Simulation summary

## sulvanite copper niobium sulfide
r2SCAN+rVV10 results
enthalpy of formation: -0.69 eV per atom

## NaSrPO4 [Pnma, #62]
r2SCAN+rVV10 results
enthalpy of formation: -2.89 eV per atom

## Ti2CBr2 [P-3m1, #164]
r2SCAN+rVV10 results
enthalpy of formation: -1.28 eV per atom

## LiPtSi4 [I4/mcm, #140]
DFT-r2SCAN results
enthalpy of formation: -0.13 eV per atom

## Ta2Ni3Se8 [Pbam, #55]
DFT-r2SCAN results
enthalpy of formation: -0.69 eV per atom

## Re3BeAlSi4 [Cm, #8]
DFT-HSE06 results
enthalpy of formation: -0.55 eV per atom

## calcium perrhenate [C2/m, #12]
DFT-r2SCAN results
enthalpy of formation: -2.16 eV per atom

## K2ThV2O8 [R-3m, #166]
DFT-PBEsol results
enthalpy of formation: -2.71 eV per atom